Computed values

tetragonal AlGa$_{2}$Sb$_{3}$ (space group I-4m2); DFT-PBE; lattice constant a 4.407 Å; lattice constant c 18.51 Å; density 4.911 g/cm³; mean distance to the nearest neighbour 2.689 Å
monoclinic Sb$_{4}$S$_{4}$BrI$_{3}$ (space group Pm), +1% uniaxial strain along [001]; HSE06@PBE (remark: doubtful: the step to a band edge, which was taken from another method's bands, may not hold here); computed smallest direct gap 2.246 eV